Relaxed structures from a DFT study of W on Bi's site in BiSbTe3 (P2/m)

They can include metastable forms and reference structures, such as a clean host or a free molecule. Learned potentials proposed many of the starting structures, and made any amorphous part.

A periodic cell (Bi19Sb20Te60W, atomic moments summing to 2.5 μB), relaxed in r2SCAN+rVV10:
100
Lattice="10.0357 4.3389 -10.3972 -2.5098 13.0166 10.3928 12.5419 4.3389 10.384" pbc="T T T"
Te 11.377 6.24 -6.912
Te 7.61 4.33 -6.705
Te 13.873 6.509 -3.754
Te 9.975 4.333 -3.693
Te 6.318 6.464 -3.731
Te 9.975 8.633 -3.695
Bi 5.034 4.333 -2.026
Sb 8.78 6.483 -1.977
Sb 16.296 6.495 -1.98
Bi 12.549 8.665 -2.023
Sb 8.765 10.823 -1.997
Te 7.516 4.333 0.009
Te 3.763 6.495 0.006
Te 11.281 6.502 0.01
Te 7.526 8.671 0.003
Te 15.053 8.68 0.009
Te 11.291 10.848 -0.01
Te 18.81 10.854 0
Te 7.518 12.999 -0.023
Te 3.664 1.998 0.139
Te 11.189 15.354 0.13
Te 7.716 17.352 0.135
W 10.027 17.352 1.796
Bi 2.5 4.318 2.035
Bi 10.004 4.323 2.047
Sb 6.28 6.505 2.007
Sb 13.811 6.505 2
Bi 2.493 8.66 2.047
Bi 10.018 8.686 2.037
Bi 17.553 8.672 2.029
Sb 13.808 10.846 1.999
Sb 21.36 10.828 1.987
Sb 6.285 10.851 2.003
Bi 10.025 13.024 2.013
Sb 6.305 15.199 1.983
Sb 13.776 15.195 1.995
Bi 17.55 13.025 2.05
Te 12.282 17.353 3.428
Te 8.87 15.442 3.471
Te 5.081 4.338 3.702
Te 5.084 8.683 3.701
Te 12.609 8.684 3.693
Te 5.112 13.035 3.695
Te 12.6 13.027 3.687
Te 20.158 12.996 3.7
Te 1.18 6.483 3.775
Te 8.712 6.516 3.764
Te 16.241 6.506 3.754
Te 16.234 10.845 3.757
Te 8.71 10.875 3.761
Te 16.202 15.206 3.765
Te 3.83 10.848 6.646
Te 11.358 10.845 6.64
Te 3.829 15.178 6.647
Te 11.354 15.185 6.632
Te 18.876 15.161 6.625
Te 7.485 4.343 6.733
Te 3.821 6.529 6.67
Te 11.362 6.499 6.655
Te -0.066 8.678 6.721
Te 7.457 8.676 6.714
Te 14.985 8.659 6.715
Te 7.472 13.035 6.695
Te 14.98 13.004 6.699
Te 14.949 17.347 6.688
Bi 17.558 17.339 8.345
Bi 10.033 4.336 8.363
Sb 13.784 6.502 8.401
Bi 2.529 8.67 8.357
Bi 10.045 8.689 8.37
Sb -1.267 10.839 8.408
Sb 13.78 10.843 8.407
Sb 6.27 10.863 8.4
Bi 2.521 13.014 8.363
Bi 10.049 13.024 8.362
Bi 17.56 13.01 8.372
Sb 6.27 15.185 8.402
Sb 13.776 15.178 8.386
Bi 10.05 17.357 8.356
Sb 6.275 6.539 8.461
Te 5.023 8.691 10.396
Te 12.54 8.676 10.392
Te 8.776 10.848 10.398
Te 5.015 13.02 10.391
Te 12.54 13.006 10.4
Te 8.778 15.186 10.399
Te 16.299 15.174 10.389
Te 12.546 17.352 10.397
Te 16.302 19.518 10.38
Sb 11.3 10.838 12.402
Bi 7.498 13.016 12.432
Sb 3.739 15.175 12.386
Sb 11.296 15.178 12.397
Bi 15.051 17.352 12.426
Te 10.094 13.016 14.092
Te 13.732 15.185 14.148
Te 10.095 17.354 14.085
Te 6.165 15.167 14.16
Te 8.848 15.186 17.044
Te 12.472 17.35 17.091

A periodic cell (Bi9Sb10Te30W, charge +3), relaxed in HSE06:
50
Lattice="-7.5259 8.6777 0.0044 5.0161 4.3389 10.3884 2.5098 8.6777 -10.3928" pbc="T T T"
Sb 1.269 10.808 -8.385
Bi -2.505 13.013 -8.405
Te -3.664 15.482 -6.976
Te 0.11 12.961 -6.755
Te 0.089 8.658 -6.723
Te -1.204 6.519 -3.711
Te 2.451 8.674 -3.683
Te -1.195 10.836 -3.717
Te 2.461 13.043 -3.656
Te -1.197 15.143 -3.698
Te -5.132 12.981 -3.614
Bi 4.979 12.967 -2.059
Sb 1.248 6.515 -1.957
Bi -2.469 8.668 -2.039
Sb -6.255 10.799 -2.025
Sb 1.246 10.795 -1.998
Bi -2.482 13.025 -2.044
Bi -2.506 17.348 -2.007
Sb 1.235 15.187 -1.938
Te -0.026 4.391 0.036
Te 3.758 6.489 0.033
Te 0 8.685 -0.003
Te 3.786 10.859 0.016
Te -0.013 12.962 0.042
Te 0.014 17.347 0.007
Te 3.769 15.185 0.059
Te -3.918 6.72 0.167
Te -7.269 8.68 0.236
Te -3.89 10.62 0.193
W -5.03 8.68 1.817
Sb -1.265 6.427 1.929
Bi 2.567 4.353 1.998
Bi 2.472 8.692 2.029
Sb -1.254 10.92 1.99
Sb 6.247 10.872 1.987
Sb -1.223 15.236 2.018
Bi 2.474 13.036 2.052
Te 1.387 1.876 3.438
Te -2.819 8.665 3.351
Te 1.164 6.484 3.669
Te 5.124 8.725 3.668
Te 1.126 10.836 3.727
Te -2.425 13.021 3.684
Te 1.214 15.227 3.735
Te 3.833 6.543 6.692
Te -3.695 10.824 6.671
Te -0.084 13.052 6.697
Te -0.117 8.677 6.773
Bi 2.569 8.662 8.368
Sb -1.26 10.833 8.355

A periodic cell (Bi9Sb10Te30W, charge +2, net moment 1 μB), relaxed in HSE06:
50
Lattice="-7.5259 8.6777 0.0044 5.0161 4.3389 10.3884 2.5098 8.6777 -10.3928" pbc="T T T"
Sb 1.301 10.819 -8.386
Bi -2.52 13.032 -8.386
Te -3.67 15.452 -6.958
Te 0.086 8.655 -6.728
Te 0.116 12.964 -6.748
Te -1.195 6.516 -3.719
Te 2.433 8.672 -3.67
Te -1.196 10.85 -3.721
Te 2.464 13.035 -3.663
Te -1.196 15.144 -3.693
Te -5.134 12.986 -3.616
Sb 1.252 6.525 -1.958
Bi -2.47 8.671 -2.025
Sb -6.259 10.816 -2.011
Sb 1.24 10.795 -1.986
Bi -2.482 13.029 -2.039
Bi 4.967 12.981 -2.049
Bi -2.511 17.335 -1.995
Sb 1.251 15.182 -1.917
Te -0.023 4.377 0.042
Te 3.766 6.51 0.007
Te 0.005 8.689 -0.007
Te 3.78 10.853 0.011
Te -0.003 12.99 0.023
Te 3.785 15.18 0.027
Te 0.013 17.337 0.005
Te -3.885 6.698 0.148
Te -7.278 8.659 0.211
Te -3.884 10.65 0.161
W -5.036 8.664 1.768
Bi 2.527 4.327 2.017
Sb -1.275 6.44 1.958
Bi 2.465 8.675 2.034
Sb -1.268 10.912 2.001
Sb 6.255 10.874 2.007
Bi 2.471 13.049 2.038
Sb -1.228 15.225 2.008
Te -2.818 8.677 3.348
Te 1.39 1.894 3.457
Te 1.149 6.487 3.71
Te 5.119 8.706 3.664
Te 1.131 10.84 3.718
Te -2.426 13.008 3.679
Te 1.199 15.213 3.743
Te 3.825 6.541 6.67
Te -3.674 10.832 6.683
Te -0.081 13.05 6.714
Te -0.108 8.692 6.76
Bi 2.572 8.661 8.347
Sb -1.251 10.831 8.356

A periodic cell (Bi9Sb10Te30W, charge +1, net moment 2 μB), relaxed in HSE06:
50
Lattice="-7.5259 8.6777 0.0044 5.0161 4.3389 10.3884 2.5098 8.6777 -10.3928" pbc="T T T"
Sb 1.311 10.826 -8.403
Bi -2.502 13.045 -8.379
Te -3.668 15.454 -6.942
Te 0.092 8.658 -6.735
Te 0.108 12.994 -6.728
Te -1.205 6.503 -3.712
Te 2.428 8.673 -3.668
Te -1.203 10.845 -3.725
Te 2.474 13.019 -3.654
Te -1.208 15.149 -3.693
Te -5.119 12.997 -3.627
Bi -2.486 13.027 -2.058
Bi 4.992 12.967 -2.057
Sb 1.247 6.501 -1.973
Bi -2.496 8.663 -2.023
Sb -6.285 10.832 -1.962
Sb 1.239 10.792 -1.992
Bi -2.5 17.326 -2.006
Sb 1.267 15.177 -1.918
Te -0.001 4.342 -0.008
Te 0.004 8.688 -0.004
Te 3.762 10.852 0.004
Te -0.005 12.996 0.019
Te -3.755 15.183 0.008
Te 3.758 15.174 -0.005
Te 0.011 17.331 -0.009
Te -3.866 6.681 0.124
Te -7.317 8.683 0.155
Te -3.873 10.663 0.155
W -5.022 8.669 1.785
Bi 2.506 4.333 2.022
Sb -1.283 6.483 1.988
Bi 2.46 8.672 2.028
Sb -1.261 10.906 2.011
Sb 6.269 10.888 1.986
Bi 2.477 13.047 2.034
Sb -1.228 15.223 2.003
Te -2.774 8.666 3.377
Te 1.374 1.9 3.47
Te 1.162 6.495 3.735
Te 5.127 8.715 3.654
Te 1.153 10.838 3.728
Te -2.426 13.014 3.68
Te 1.204 15.221 3.741
Te 3.812 6.541 6.696
Te -3.682 10.825 6.676
Te -0.088 13.03 6.738
Te -0.097 8.682 6.764
Bi 2.543 8.662 8.356
Sb -1.262 10.828 8.39

A periodic cell (Bi9Sb10Te30W, net moment 3 μB), relaxed in HSE06:
50
Lattice="-7.5259 8.6777 0.0044 5.0161 4.3389 10.3884 2.5098 8.6777 -10.3928" pbc="T T T"
Sb 1.321 10.841 -8.409
Bi -2.504 13.047 -8.37
Te -3.666 15.441 -6.935
Te 0.11 8.662 -6.746
Te 0.113 13.01 -6.728
Te -1.209 6.503 -3.714
Te 2.427 8.675 -3.659
Te -1.209 10.844 -3.719
Te -1.206 15.137 -3.664
Te -5.104 13.034 -3.632
Te 2.474 13 -3.647
Sb 1.246 6.497 -1.982
Bi -2.503 8.668 -2.018
Sb -6.296 10.845 -1.963
Sb 1.252 10.802 -1.981
Bi -2.486 13.014 -2.036
Bi 4.997 12.974 -2.026
Bi -2.499 17.325 -1.988
Sb 1.268 15.161 -1.912
Te -0.003 4.334 -0.023
Te 0.002 8.688 0.003
Te 3.745 10.846 -0.006
Te 0.009 13.016 0.003
Te -3.756 15.185 0.008
Te 3.76 15.173 -0.007
Te 0.018 17.328 -0.006
Te -3.864 6.67 0.122
Te -7.353 8.684 0.121
Te -3.859 10.691 0.133
W -5.025 8.682 1.762
Bi 2.489 4.334 2.018
Sb -1.286 6.514 1.986
Bi 2.476 8.681 2.041
Sb -1.268 10.859 2.003
Sb 6.306 10.879 1.991
Bi 2.481 13.036 2.031
Sb -1.235 15.205 2.002
Te -2.75 8.675 3.396
Te 1.364 1.923 3.468
Te 1.16 6.506 3.73
Te 5.132 8.685 3.659
Te 1.175 10.834 3.738
Te -2.441 13.001 3.664
Te 1.201 15.212 3.736
Te 3.786 6.527 6.696
Te -3.688 10.829 6.69
Te -0.096 13.029 6.735
Te -0.101 8.681 6.753
Bi 2.521 8.655 8.346
Sb -1.262 10.835 8.385

A periodic cell (Bi9Sb10Te30W, charge -1), relaxed in HSE06:
50
Lattice="-7.5259 8.6777 0.0044 5.0161 4.3389 10.3884 2.5098 8.6777 -10.3928" pbc="T T T"
Sb 1.276 10.827 -8.392
Bi -2.478 13.01 -8.4
Te -3.627 15.446 -7.018
Te 0.108 8.653 -6.731
Te 0.107 12.987 -6.724
Te -1.208 6.499 -3.751
Te 2.432 8.685 -3.693
Te -1.22 10.836 -3.746
Te -1.216 15.117 -3.689
Te -5.122 13.037 -3.633
Te 2.508 12.973 -3.636
Bi -2.494 12.985 -2.071
Sb 1.24 6.493 -2.017
Bi -2.514 8.67 -2.029
Sb 1.293 10.79 -1.991
Bi 5.073 12.97 -2.032
Bi -2.465 17.288 -2.013
Sb -6.311 10.857 -1.87
Sb 1.304 15.135 -1.865
Te 0.032 4.296 -0.07
Te 3.763 6.522 -0.025
Te -0.011 8.675 0.002
Te 3.726 10.828 -0.023
Te 0.015 13.018 -0.008
Te 3.753 15.172 -0.041
Te 0.001 17.292 -0.002
Te -7.316 8.699 0.148
Te -3.876 10.622 0.143
Te -3.87 6.714 0.16
W -5.023 8.677 1.855
Bi 2.54 4.336 2.011
Sb -1.257 6.479 1.976
Bi 2.462 8.675 1.991
Sb 6.276 10.879 2.026
Bi 2.473 13.014 1.99
Sb -1.228 15.213 1.968
Sb -1.253 10.87 2.058
Te -2.796 8.619 3.305
Te 1.392 1.89 3.39
Te 5.133 8.692 3.646
Te 1.185 6.475 3.709
Te 1.183 10.832 3.73
Te -2.435 12.976 3.707
Te 1.213 15.201 3.702
Te 3.766 6.546 6.71
Te -3.665 10.823 6.66
Te -0.092 12.983 6.72
Te -0.099 8.692 6.752
Bi 2.511 8.7 8.353
Sb -1.228 10.858 8.361

A periodic cell (Bi9Sb10Te30W, charge -1, net moment 2 μB), relaxed in HSE06:
50
Lattice="-7.5259 8.6777 0.0044 5.0161 4.3389 10.3884 2.5098 8.6777 -10.3928" pbc="T T T"
Sb 1.324 10.828 -8.421
Bi -2.489 13.04 -8.383
Te -3.641 15.444 -6.955
Te 0.117 8.649 -6.755
Te 0.128 12.993 -6.743
Te -1.202 6.49 -3.728
Te 2.446 8.682 -3.657
Te -1.192 10.831 -3.736
Te -1.182 15.136 -3.665
Te -5.107 13.04 -3.628
Te 2.483 12.989 -3.641
Bi -2.476 13 -2.068
Sb 1.255 6.486 -1.981
Bi -2.493 8.665 -2.041
Sb 1.288 10.791 -1.975
Bi 5.007 12.974 -2.045
Bi -2.479 17.32 -1.996
Sb -6.294 10.844 -1.897
Sb 1.276 15.16 -1.859
Te 0 4.318 -0.049
Te -0.003 8.677 -0.005
Te 3.757 10.831 -0.012
Te 0.004 13.009 0
Te -3.757 15.17 -0.011
Te 3.777 15.165 -0.016
Te 0.019 17.307 0.004
Te -3.861 6.667 0.111
Te -7.322 8.687 0.123
Te -3.873 10.662 0.113
W -5.009 8.665 1.751
Bi 2.504 4.319 2.011
Sb -1.276 6.501 1.954
Bi 2.469 8.663 2.003
Sb -1.278 10.845 2.016
Sb 6.309 10.873 2.009
Bi 2.473 13.018 2
Sb -1.228 15.21 1.966
Te 1.369 1.899 3.439
Te -2.748 8.641 3.373
Te 5.134 8.685 3.634
Te 1.16 6.489 3.71
Te 1.163 10.818 3.72
Te -2.444 12.979 3.669
Te 1.207 15.204 3.712
Te 3.781 6.517 6.695
Te -3.689 10.815 6.672
Te -0.104 13.017 6.739
Te -0.123 8.678 6.76
Bi 2.511 8.66 8.324
Sb -1.253 10.853 8.367

A periodic cell (Bi9Sb10Te30W, charge -3), relaxed in HSE06:
50
Lattice="-7.5259 8.6777 0.0044 5.0161 4.3389 10.3884 2.5098 8.6777 -10.3928" pbc="T T T"
Sb 1.262 10.853 -8.393
Bi -2.589 13.049 -8.301
Te -3.599 15.482 -6.916
Te 0.11 8.669 -6.741
Te 0.102 12.992 -6.747
Te -1.266 6.493 -3.75
Te 2.409 8.713 -3.69
Te -1.159 10.894 -3.748
Te -5.111 13.112 -3.662
Te -1.206 15.156 -3.682
Te 2.52 13.013 -3.647
Bi -2.473 12.991 -2.104
Sb 1.23 6.472 -2.046
Bi -2.565 8.665 -2.021
Sb 1.311 10.809 -1.986
Bi 5.024 13.008 -2.004
Bi -2.494 17.265 -1.979
Sb -6.312 10.822 -1.857
Sb 1.313 15.155 -1.831
Te -0.006 4.313 -0.082
Te 3.748 6.547 -0.047
Te -0.041 8.719 -0.002
Te 3.753 10.832 0.001
Te -0.007 13.041 -0.011
Te 3.754 15.186 -0.025
Te 0.012 17.345 -0.039
Te -3.827 6.712 0.104
Te -7.288 8.72 0.114
Te -3.915 10.624 0.18
Sb -1.295 6.473 1.934
W -5.035 8.617 1.854
Sb -1.281 15.18 1.916
Bi 2.46 4.358 2.005
Bi 2.401 8.67 1.998
Sb -1.29 10.87 2.003
Bi 2.47 13.016 1.989
Sb 6.299 10.826 2.08
Te -2.822 8.609 3.312
Te 1.461 1.801 3.369
Te 5.104 8.688 3.625
Te -2.465 13.02 3.635
Te 1.137 6.489 3.725
Te 1.149 10.851 3.72
Te 1.18 15.196 3.705
Te 3.765 6.541 6.722
Te -0.164 8.707 6.743
Te -3.652 10.871 6.684
Te -0.119 13.031 6.751
Bi 2.46 8.687 8.358
Sb -1.304 10.846 8.387

A periodic cell (Bi9Sb10Te30W, charge -1, net moment 4 μB), relaxed in HSE06:
50
Lattice="-7.5259 8.6777 0.0044 5.0161 4.3389 10.3884 2.5098 8.6777 -10.3928" pbc="T T T"
Sb 1.317 10.843 -8.416
Bi -2.503 13.051 -8.372
Te -3.654 15.439 -6.942
Te 0.127 12.998 -6.751
Te 0.116 8.662 -6.744
Te -1.198 6.497 -3.715
Te -1.188 10.848 -3.722
Te -1.186 15.151 -3.66
Te 2.441 8.695 -3.649
Te -5.103 13.045 -3.628
Te 2.472 13.009 -3.642
Sb 1.256 6.488 -1.971
Bi -2.496 8.672 -2.028
Sb 1.279 10.805 -1.967
Bi -2.479 13.014 -2.037
Bi 4.991 12.992 -2.015
Bi -2.499 17.338 -1.976
Sb -6.293 10.835 -1.934
Sb 1.262 15.169 -1.873
Te -0.007 4.339 -0.031
Te -0.004 8.686 0.002
Te 3.756 10.842 0.011
Te 0.005 13.011 0.018
Te -3.759 15.18 0.009
Te 3.771 15.18 0.009
Te 0.02 17.333 0.01
Te -3.857 6.668 0.11
Te -7.343 8.684 0.108
Te -3.868 10.681 0.114
W -5.022 8.676 1.759
Sb -1.279 6.503 1.945
Bi 2.491 4.327 2.006
Bi 2.465 8.672 2.037
Sb -1.288 10.849 2.007
Sb 6.306 10.88 2.004
Bi 2.479 13.029 2.033
Sb -1.24 15.205 1.994
Te -2.741 8.651 3.366
Te 1.363 1.928 3.451
Te 5.13 8.686 3.648
Te 1.152 6.492 3.712
Te 1.158 10.828 3.731
Te -2.447 12.995 3.663
Te 1.206 15.218 3.731
Te 3.776 6.521 6.691
Te -3.696 10.831 6.691
Te -0.111 13.033 6.746
Te -0.134 8.682 6.768
Bi 2.499 8.668 8.341
Sb -1.277 10.849 8.402

A periodic cell (Bi9Sb10Te30W, charge -3, net moment 2 μB), relaxed in HSE06:
50
Lattice="-7.5259 8.6777 0.0044 5.0161 4.3389 10.3884 2.5098 8.6777 -10.3928" pbc="T T T"
Sb 1.29 10.88 -8.43
Bi -2.514 13.061 -8.39
Te -3.634 15.46 -6.939
Te 0.102 8.637 -6.76
Te 0.113 12.955 -6.769
Te -1.233 6.517 -3.739
Te -1.159 10.86 -3.709
Te 2.442 8.727 -3.635
Te 2.505 13.049 -3.586
Te -5.12 13.072 -3.609
Te -1.174 15.141 -3.635
Sb 1.231 6.462 -1.971
Bi -2.493 8.672 -2.05
Sb 1.292 10.761 -1.951
Bi -2.459 13.015 -2.023
Bi 5.025 12.971 -2.001
Bi -2.477 17.322 -1.978
Sb -6.293 10.841 -1.893
Sb 1.31 15.129 -1.81
Te -0.02 4.334 -0.04
Te 3.734 6.498 -0.021
Te -0.023 8.683 0.01
Te 3.769 10.834 0.016
Te -0.011 13.002 0.028
Te 3.808 15.191 0.014
Te 0.011 17.338 0.005
Te -3.855 6.665 0.09
Te -7.321 8.696 0.135
Te -3.868 10.667 0.121
W -4.999 8.66 1.756
Sb -1.288 6.535 1.937
Bi 2.478 4.307 1.998
Bi 2.449 8.679 2.018
Sb -1.276 10.882 1.984
Sb 6.306 10.9 1.996
Bi 2.488 13.044 2.008
Sb -1.256 15.22 1.972
Te 1.4 1.887 3.429
Te -2.768 8.614 3.365
Te 5.116 8.674 3.625
Te -2.454 12.993 3.642
Te 1.128 6.481 3.701
Te 1.145 10.83 3.713
Te 1.202 15.213 3.705
Te 3.778 6.526 6.708
Te -3.692 10.82 6.698
Te -0.15 8.71 6.801
Te -0.116 13.058 6.761
Bi 2.484 8.669 8.319
Sb -1.263 10.859 8.423

A periodic cell (Bi9Sb10Te30W, charge +3), relaxed in DD-RSH-CAM:
50
Lattice="-7.5259 8.6777 0.0044 5.0161 4.3389 10.3884 2.5098 8.6777 -10.3928" pbc="T T T"
Sb 1.268 10.808 -8.382
Bi -2.505 13.014 -8.389
Te -3.666 15.482 -6.952
Te 0.09 8.658 -6.698
Te 0.11 12.963 -6.728
Te -1.207 6.52 -3.741
Te 2.451 8.677 -3.713
Te -1.202 10.84 -3.745
Te 2.458 13.044 -3.685
Te -1.202 15.148 -3.731
Te -5.135 12.984 -3.637
Bi -2.487 13.024 -2.056
Bi 4.986 12.971 -2.074
Sb 1.247 6.515 -1.966
Bi -2.474 8.669 -2.048
Sb -6.262 10.799 -2.027
Sb 1.248 10.803 -2.007
Bi -2.505 17.348 -2.023
Sb 1.233 15.184 -1.949
Te -0.02 4.386 0.032
Te 3.761 6.49 0.035
Te 0.001 8.685 0
Te 3.78 10.862 0.014
Te -0.01 12.965 0.038
Te 0.013 17.349 0.007
Te 3.767 15.183 0.056
Te -3.919 6.717 0.171
Te -7.274 8.676 0.242
Te -3.886 10.622 0.199
W -5.028 8.679 1.837
Sb -1.262 6.432 1.938
Bi 2.565 4.352 2.01
Bi 2.475 8.69 2.044
Sb -1.249 10.916 1.996
Sb 6.246 10.867 1.993
Sb -1.224 15.231 2.026
Bi 2.476 13.032 2.066
Te -2.811 8.663 3.365
Te 1.391 1.874 3.462
Te 1.168 6.484 3.705
Te 5.123 8.719 3.699
Te -2.423 13.017 3.711
Te 1.132 10.831 3.762
Te 1.217 15.226 3.766
Te -3.697 10.823 6.636
Te 3.825 6.544 6.659
Te -0.112 8.677 6.747
Te -0.082 13.055 6.673
Sb -1.258 10.836 8.347
Bi 2.56 8.666 8.357

A periodic cell (Bi9Sb10Te30W, charge +2, net moment 1 μB), relaxed in DD-RSH-CAM:
50
Lattice="-7.5259 8.6777 0.0044 5.0161 4.3389 10.3884 2.5098 8.6777 -10.3928" pbc="T T T"
Sb 1.3 10.819 -8.393
Bi -2.509 13.025 -8.378
Te -3.674 15.461 -6.942
Te 0.088 8.658 -6.707
Te 0.111 12.963 -6.723
Te -1.204 6.521 -3.748
Te 2.438 8.679 -3.703
Te -1.212 10.849 -3.742
Te 2.461 13.034 -3.68
Te -1.203 15.147 -3.72
Te -5.13 12.995 -3.642
Bi -2.492 13.028 -2.051
Bi 4.985 12.982 -2.068
Sb 1.251 6.521 -1.978
Bi -2.479 8.671 -2.027
Sb -6.277 10.814 -2.005
Sb 1.241 10.804 -1.993
Bi -2.503 17.339 -2.023
Sb 1.245 15.179 -1.934
Te -0.019 4.371 0.024
Te 3.768 6.509 0.011
Te 0.004 8.688 0
Te 3.766 10.856 0.005
Te -0.001 12.994 0.015
Te 3.779 15.189 0.026
Te 0.01 17.34 0.005
Te -3.887 6.686 0.158
Te -7.297 8.655 0.205
Te -3.879 10.656 0.17
W -5.029 8.663 1.803
Bi 2.534 4.336 2.02
Sb -1.27 6.452 1.97
Sb -1.262 10.9 2.008
Sb 6.25 10.87 2
Sb -1.227 15.224 2.016
Bi 2.473 8.678 2.051
Bi 2.473 13.038 2.052
Te -2.805 8.673 3.388
Te 1.405 1.882 3.485
Te 1.166 6.484 3.748
Te 5.116 8.7 3.701
Te -2.423 13.007 3.709
Te 1.143 10.834 3.762
Te 1.206 15.215 3.77
Te 3.807 6.545 6.642
Te -3.679 10.834 6.645
Te -0.096 8.686 6.73
Te -0.079 13.049 6.693
Bi 2.556 8.666 8.333
Sb -1.248 10.829 8.356

A periodic cell (Bi9Sb10Te30W, charge +1, net moment 2 μB), relaxed in DD-RSH-CAM:
50
Lattice="-7.5259 8.6777 0.0044 5.0161 4.3389 10.3884 2.5098 8.6777 -10.3928" pbc="T T T"
Sb 1.309 10.825 -8.399
Bi -2.502 13.044 -8.366
Te -3.672 15.454 -6.92
Te 0.092 8.658 -6.707
Te 0.105 12.991 -6.699
Te -1.207 10.848 -3.759
Te -1.208 6.505 -3.747
Te 2.428 8.675 -3.699
Te -5.121 13 -3.657
Te 2.469 13.02 -3.686
Te -1.208 15.154 -3.728
Bi -2.49 13.026 -2.068
Bi 4.998 12.97 -2.069
Sb 1.246 6.502 -1.98
Bi -2.499 8.666 -2.032
Sb -6.289 10.831 -1.965
Sb 1.24 10.798 -1.998
Bi -2.499 17.328 -2.019
Sb 1.264 15.176 -1.926
Te -0.001 4.343 -0.008
Te 0.003 8.687 -0.003
Te 3.758 10.853 0.002
Te -0.006 12.997 0.016
Te -3.754 15.181 0.008
Te 3.759 15.177 -0.004
Te 0.012 17.334 -0.009
Te -3.867 6.676 0.127
Te -7.324 8.678 0.163
Te -3.866 10.669 0.16
W -5.018 8.668 1.801
Bi 2.508 4.332 2.032
Sb -1.281 6.483 1.996
Bi 2.464 8.673 2.042
Sb -1.257 10.9 2.017
Sb 6.269 10.882 1.991
Bi 2.477 13.044 2.046
Sb -1.228 15.22 2.009
Te -2.766 8.667 3.4
Te 1.378 1.896 3.496
Te 5.125 8.709 3.688
Te -2.424 13.012 3.71
Te 1.166 6.492 3.771
Te 1.16 10.832 3.766
Te 1.208 15.221 3.775
Te -3.685 10.823 6.636
Te 3.804 6.543 6.657
Te -0.094 8.685 6.74
Te -0.088 13.033 6.709
Bi 2.538 8.666 8.348
Sb -1.264 10.833 8.387

A periodic cell (Bi9Sb10Te30W, net moment 3 μB), relaxed in DD-RSH-CAM:
50
Lattice="-7.5259 8.6777 0.0044 5.0161 4.3389 10.3884 2.5098 8.6777 -10.3928" pbc="T T T"
Sb 1.321 10.839 -8.405
Bi -2.503 13.045 -8.359
Te -3.663 15.445 -6.914
Te 0.111 8.661 -6.718
Te 0.113 13.006 -6.699
Te -1.214 10.845 -3.753
Te -1.212 6.504 -3.748
Te 2.427 8.678 -3.687
Te -5.108 13.037 -3.66
Te 2.47 13.002 -3.678
Te -1.206 15.14 -3.697
Sb 1.245 6.5 -1.986
Bi -2.505 8.669 -2.026
Sb -6.298 10.847 -1.968
Sb 1.25 10.806 -1.987
Bi -2.491 13.012 -2.045
Bi 5.002 12.977 -2.034
Bi -2.498 17.325 -2
Sb 1.267 15.163 -1.919
Te -0.004 4.335 -0.022
Te 0.001 8.688 0.004
Te 3.747 10.847 -0.004
Te 0.007 13.013 0.004
Te -3.756 15.183 0.009
Te 3.763 15.177 -0.005
Te 0.018 17.331 -0.005
Te -3.866 6.667 0.125
Te -7.355 8.68 0.126
Te -3.856 10.692 0.138
W -5.025 8.681 1.775
Bi 2.491 4.335 2.028
Sb -1.284 6.51 1.99
Sb -1.263 10.858 2.007
Sb 6.304 10.874 1.994
Bi 2.484 13.035 2.042
Sb -1.234 15.203 2.006
Bi 2.478 8.679 2.052
Te -2.751 8.675 3.413
Te 1.371 1.918 3.496
Te 5.132 8.683 3.688
Te -2.439 13 3.693
Te 1.163 6.504 3.766
Te 1.179 10.832 3.772
Te 1.205 15.213 3.77
Te 3.784 6.528 6.661
Te -0.104 8.679 6.725
Te -3.69 10.827 6.656
Te -0.098 13.033 6.707
Bi 2.516 8.659 8.338
Sb -1.262 10.838 8.382

A periodic cell (Bi9Sb10Te30W, charge -1), relaxed in DD-RSH-CAM:
50
Lattice="-7.5259 8.6777 0.0044 5.0161 4.3389 10.3884 2.5098 8.6777 -10.3928" pbc="T T T"
Sb 1.272 10.828 -8.386
Bi -2.481 13.004 -8.389
Te -3.626 15.445 -7.001
Te 0.107 8.652 -6.707
Te 0.107 12.984 -6.698
Te -1.212 6.503 -3.78
Te -1.219 10.836 -3.773
Te 2.436 8.689 -3.723
Te -5.126 13.034 -3.655
Te 2.507 12.973 -3.667
Te -1.211 15.124 -3.719
Bi -2.495 12.986 -2.081
Sb 1.241 6.496 -2.023
Bi -2.518 8.67 -2.042
Sb 1.291 10.797 -2.001
Bi 5.074 12.974 -2.042
Bi -2.466 17.293 -2.031
Sb -6.31 10.854 -1.884
Sb 1.303 15.136 -1.883
Te 0.031 4.303 -0.069
Te 3.764 6.522 -0.028
Te -0.014 8.676 0.002
Te 3.732 10.831 -0.018
Te 0.012 13.009 -0.006
Te 3.761 15.175 -0.038
Te 0.002 17.297 -0.003
Te -3.873 6.714 0.162
Te -7.315 8.69 0.157
Te -3.872 10.62 0.158
W -5.021 8.673 1.878
Bi 2.547 4.344 2.016
Sb -1.251 6.471 1.981
Bi 2.464 8.675 2.007
Sb 6.271 10.871 2.025
Bi 2.478 13.015 2.005
Sb -1.229 15.208 1.974
Sb -1.247 10.872 2.063
Te -2.797 8.615 3.327
Te 1.402 1.883 3.404
Te 1.186 6.469 3.74
Te 5.129 8.687 3.673
Te -2.431 12.98 3.733
Te 1.216 15.198 3.735
Te 1.188 10.831 3.762
Te -3.671 10.828 6.628
Te 3.766 6.549 6.682
Te -0.104 8.69 6.73
Te -0.101 12.987 6.694
Bi 2.507 8.707 8.351
Sb -1.239 10.856 8.362
